First-principles data

Task: estimate the r2SCAN+rVV10 result for hexagonal AlK3Cs6Sb4 (P63/mmc, #194).
Answer: elastic shear modulus 9 GPa and Young's modulus E 23 GPa

Task: estimate the r2SCAN+rVV10 result for tetragonal LaC2 (I4/mmm, #139).
Answer: elastic shear modulus 40 GPa and Young's modulus E 105 GPa

Task: estimate the r2SCAN result for Hf2ZrAs (Cmcm).
Answer: elastic shear modulus 65 GPa and Young's modulus E 167 GPa

Q: What does r2SCAN give for trigonal SnAu6La2 (P-3m1, #164)?
A: The elastic shear modulus is 17 GPa and the Young's modulus E is 47 GPa.

Q: What does r2SCAN+rVV10 give for monoclinic GaCuCa2 (P21/m, #11)?
A: The elastic shear modulus is 17 GPa and the Young's modulus E is 46 GPa.

Task: estimate the r2SCAN result for hexagonal GaMnLa3S7 (P63, #173).
Answer: elastic shear modulus 30 GPa and Young's modulus E 77 GPa

Task: estimate the r2SCAN result for orthorhombic LiSbO3 (Pnna, #52).
Answer: elastic shear modulus 71 GPa and Young's modulus E 177 GPa

Q: What does r2SCAN+U+rVV10 give for Ni7CrO16 (P-3m1)?
A: The elastic shear modulus is 51 GPa and the Young's modulus E is 128 GPa.

Task: estimate the r2SCAN result for tetragonal ThLa2O4Te (P4/mmm, #123).
Answer: elastic shear modulus 50 GPa and Young's modulus E 129 GPa

Task: estimate the r2SCAN result for orthorhombic CuYO3 (Pnma, #62).
Answer: elastic shear modulus 67 GPa and Young's modulus E 172 GPa

Task: estimate the r2SCAN+D4 result for rhombohedral As4Se2S (R-3m, #166).
Answer: elastic shear modulus 23 GPa and Young's modulus E 56 GPa

Q: What does r2SCAN give for monoclinic RuAsTe (P21/c, #14)?
A: The elastic shear modulus is 93 GPa and the Young's modulus E is 225 GPa.

Q: What does r2SCAN give for tetragonal Ni15ZrSb4 (P4/mmm, #123)?
A: The elastic shear modulus is 73 GPa and the Young's modulus E is 192 GPa.

Q: What does r2SCAN give for ScCoAl (Cmcm)?
A: The elastic shear modulus is 66 GPa and the Young's modulus E is 165 GPa.

Task: estimate the r2SCAN result for tetragonal ZnPd3Hf2 (P4mm, #99).
Answer: elastic shear modulus 57 GPa and Young's modulus E 152 GPa

Task: estimate the r2SCAN result for BaMg2Au3 (P6/mmm).
Answer: elastic shear modulus 25 GPa and Young's modulus E 67 GPa

Q: What does r2SCAN give for SrAu2In2 (Pnma)?
A: The elastic shear modulus is 21 GPa and the Young's modulus E is 56 GPa.

Q: What does r2SCAN give for orthorhombic TiSc2O5 (Cmc21, #36)?
A: The elastic shear modulus is 71 GPa and the Young's modulus E is 188 GPa.

Q: What does r2SCAN give for orthorhombic AgCu4Sr (Cmmm, #65)?
A: The elastic shear modulus is 33 GPa and the Young's modulus E is 87 GPa.

Q: What does r2SCAN+U give for tetragonal Ba2GeO4 (I4/mmm, #139)?
A: The elastic shear modulus is 52 GPa and the Young's modulus E is 134 GPa.

Task: estimate the r2SCAN result for CsGdZnTe3 (Cmcm).
Answer: elastic shear modulus 11.6 GPa and Young's modulus E 29 GPa

Q: What does r2SCAN give for tetragonal Pd3Mo2 (I4/mmm, #139)?
A: The elastic shear modulus is 97 GPa.

Task: estimate the r2SCAN result for cubic Pt3Ca (Pm-3m, #221).
Answer: elastic shear modulus 63 GPa and Young's modulus E 168 GPa

Task: estimate the r2SCAN result for tetragonal Ru4MnTa3 (P4/mmm, #123).
Answer: elastic shear modulus 106 GPa and Young's modulus E 278 GPa